DFT results

Formula	Space group	System	Functional	Onset of strong absorption (10 per μm) [eV]	Reflectance at 589 nm [%]	Refractive index at 589 nm	Extinction coefficient at 589 nm	Refractive index at 193 nm	Extinction coefficient at 193 nm
chalcopyrite MgSiAs2	I-42d	-4.5% (100) biaxial strain	SCAN	2.587	31.08	3.519	0.014	1.665	2.472
NbSc2NaO6	R3	-	DFT (PBEsol)	3.895	15.81	2.320	0.000	2.102	1.271